r²SCAN ΔSCF gives Sc on Al's site next to Sc on Al's site in wurtzite AlN (P63mc) (charge 0, atom: Sc with 5 N at 2.04 to 2.88 Å, part of the defect) (remark: such values missed their lab check, which had only other elements) a Sc 2p core-level binding energy shift relative to substitutional Sc on the Al site in charge state 0 of -0.07 eV, an initial-state contribution to the Sc 2p core-level shift relative to substitutional Sc on the Al site in charge state 0 of -0.05 eV and a final-state contribution to the Sc 2p core-level shift relative to Sc on the Al site in charge state 0 of -0.02 eV.